[rev-vdW-DF2] SiH3CH3/δ-Ni2Si(100) (Ni-terminated, axes b < a < c): shortest adsorbate-to-substrate Si–Ni bond distance = 2.36 Å, shortest adsorbate-to-substrate H–Ni bond distance = 1.52 Å, internal C-H bond length of the adsorbate = 1.10 Å, internal C-Si bond length of the adsorbate = 1.88 Å, length of the longest Si-H bond within the adsorbed species = 1.80 Å